Q: What does r2SCAN give for BaLa9Al2N8 (P4/nmm)?
A: The theoretical density is 6.06 g/cm^3, the energy relative to competing phases is 17 meV/atom, the atomization energy per atom is 5.44 eV atom⁻¹ and the DOS at the Fermi level is 0.26 per eV per atom.